Simulation summary

Ru(0001) with one fcc-bound H atom per top-layer Ru atom, Si atom (bonded to 3 O and C) of intact adsorbed (3-aminopropyl)triethoxysilane, surface coverage 0.63 nm⁻² | r²SCAN ΔSCF on r²SCAN+rVV10 geometries (remark: not checked against measurements; at best metastable, as a reacted form is lower) | initial-state part of the Si 2p3/2 shift (relative to Si bonded to 3 O and C in gaseous APTES, after adding the adsorbate-free surface's work function): 1.15 eV
amorphous Si2N2O with 1.7 NH2, 3.4 OH and 3.4 NH per nm², surface Si atom (bonded to O and N, and to 2 O of the adsorbate; 1.6 Å below the adsorbate-free surface's top heavy atom) beside reacted RuO4 (turned into H2NO4Ru (with NH2 from the slab, on Si)), coverage 0.85 per nm² | r²SCAN ΔSCF on r²SCAN+rVV10 geometries (remark: its lab check passed, but had no case like this; one small patch, and a learned potential made the glass; the surface is metastable, as it has a lower form; other products may be lower) | initial-state part of the Si 2p3/2 shift (relative to the substrate's own line): 0.26 eV